r2SCAN gives tetragonal Sr2Rh4AgSb3 (space group P-4m2) a volume of 22 Å³/atom.

r2SCAN predicts that orthorhombic BaMg10Al2 (space group Fmmm) has a bulk modulus of 39 GPa.

r2SCAN shifted to the HSE06 gap predicts that rhombohedral KRhF6 (space group R-3m) has a refractive index at 589 nm (across c) of 2.74 and a refractive index at 589 nm (along c) of 2.50.

r2SCAN+rVV10 predicts that orthorhombic C3H6Cl4N3O2P3 (space group Cmc21) has an electrons per atom (filled shells, C 2p) of 2.9, a band centre from the valence band top (filled shells, C 2p) of -4.39 eV, an electrons per atom (filled shells, H 1s) of 0.7, a band centre from the valence band top (filled shells, H 1s) of -4.55 eV, an electrons per atom (filled shells, P 3p) of 1.5 and a band centre from the valence band top (filled shells, P 3p) of -5.77 eV.